At the optB86b-vdW level, a bilayer of WSiGeN4 (N-Si-N-W-N-Ge-N from the bottom) sliding from AbBcBbA BaAcAaB to AbBcBbA CbBaBbC stacking (sites labeled bottom to top, uppercase for anions and lowercase for cations) (remark: not checked against measurements) shows an in-plane lattice constant held at the single-layer value of 2.957 Å, a change in the electrostatic potential rise from the vacuum below to the vacuum above of 96.1 mV, a 2D switchable OOP polarization (half the absolute change in dipole moment per area) of 0.425 pC/m and a peak interlayer shear stress (out of AbBcBbA BaAcAaB stacking) of 1135 MPa.